trigonal TiSn4S2Se8 (space group P3m1, trigonal), neutral S_Se (site 2 of 8), 60-atom cell by r2SCAN+D3(BJ) => average outward relaxation of the first-neighbor shell around the defect -0.026 Å
tetragonal SrLaGe4 (space group I-4m2, tetragonal), neutral V_Sr, 30-atom cell, from the pure elements by HSE06 (remark: doubtful: it includes the strain energy of another functional's geometry) => E_form 2.8 eV